First-principles data

r2SCAN meta-GGA gives the Ba-Ir compound BaIr₂ [P6/mmm] a states at Fermi level with spin-orbit coupling of 1.03 per eV per atom.
r2SCAN meta-GGA predicts that the Sr-Ca-Sn compound Sr₂CaSn₆ [C2/m] has a states at Fermi level with spin-orbit coupling of 0.42 per eV per atom.
r2SCAN meta-GGA predicts that the Ba-Pt-Ga compound BaPtGa [P2₁3] has a states at Fermi level with spin-orbit coupling of 0.62 per eV per atom.
r2SCAN meta-GGA predicts that NaCuPaSe4 [P21/m] has a states at Fermi level with spin-orbit coupling of 0.15 per eV per atom.
r2SCAN meta-GGA predicts that the Sr-Au-Ga-Sn compound Sr₂Au₄GaSn₃ [P-4m2] has a states at Fermi level with spin-orbit coupling of 0.38 per eV per atom.
r2SCAN meta-GGA gives Sc3CoPt2 [Cmmm] a states at Fermi level with spin-orbit coupling of 0.42 per eV per atom and a cohesive energy with spin-orbit coupling of 5.49 eV/atom.
r2SCAN+rVV10 predicts that Ti₄SnTe₈ (titanium tin telluride) [F-43m] has a states at Fermi level with spin-orbit coupling of 0.44 per eV per atom.
r2SCAN meta-GGA predicts that the V-Rh-Pd-Au compound VRhPdAu [P4mm] has a states at Fermi level with spin-orbit coupling of 0.67 per eV per atom.
r2SCAN meta-GGA gives Hf4RhCu3 [Pmmm] a states at Fermi level with spin-orbit coupling of 0.84 per eV per atom and a cohesive energy with spin-orbit coupling of 5.44 eV/atom.
r2SCAN+rVV10 predicts that Pu2AsCl2 [P-3m1] has a states at Fermi level with spin-orbit coupling of 1.30 per eV per atom.
r2SCAN meta-GGA gives Sc₆Si₂Te₃Se [C2/m] a states at Fermi level with spin-orbit coupling of 0.41 per eV per atom.
r2SCAN meta-GGA predicts that the Zr-Au-In compound ZrAuIn [P6₃/mmc] has a states at Fermi level with spin-orbit coupling of 0.73 per eV per atom.
r2SCAN meta-GGA gives NiSnAs (nickel tin arsenide) [P2₁/c] a states at Fermi level with spin-orbit coupling of 0.19 per eV per atom.
r2SCAN+rVV10 gives SnGeTeSe [R3m] a states at Fermi level with spin-orbit coupling of 0.08 per eV per atom.
r2SCAN meta-GGA gives the Li-Ca-Sn compound Li₅Ca₇Sn₁₁ [Cmcm] a states at Fermi level with spin-orbit coupling of 0.29 per eV per atom.
r2SCAN meta-GGA gives Ti₃IrS₆ (titanium iridium sulfide) [R-3] a states at Fermi level with spin-orbit coupling of 0.47 per eV per atom and a cohesive energy with spin-orbit coupling of 5.13 eV/atom.
r2SCAN meta-GGA gives Hf₂Nb₃P₂ (hafnium niobium phosphide) [C2/m] a states at Fermi level with spin-orbit coupling of 0.45 per eV per atom and a cohesive energy with spin-orbit coupling of 6.28 eV/atom.
r2SCAN meta-GGA predicts that AgSbSeS [P4/mmm] has a states at Fermi level with spin-orbit coupling of 0.20 per eV per atom.
r2SCAN meta-GGA gives the La-Pt-Zn-Ga compound La₂PtZn₄Ga₃ [P-4m2] a states at Fermi level with spin-orbit coupling of 0.52 per eV per atom.
r2SCAN meta-GGA gives Y2Rh5SnSi2 [P4/mbm] a states at Fermi level with spin-orbit coupling of 0.44 per eV per atom.
r2SCAN+rVV10 gives VTeSe₄ [C2/m] a states at Fermi level with spin-orbit coupling of 0.19 per eV per atom.
r2SCAN meta-GGA predicts that the Ta-Pd-Pt compound TaPdPt [Ama2] has a states at Fermi level with spin-orbit coupling of 0.38 per eV per atom.
r2SCAN meta-GGA gives the Ba-Zn-Ga-Sn compound Ba₂Zn₃Ga₄Sn [P-4m2] a states at Fermi level with spin-orbit coupling of 0.38 per eV per atom.
r2SCAN meta-GGA predicts that the Rh-Pt-In compound Rh₂PtIn [P4/mmm] has a states at Fermi level with spin-orbit coupling of 0.69 per eV per atom.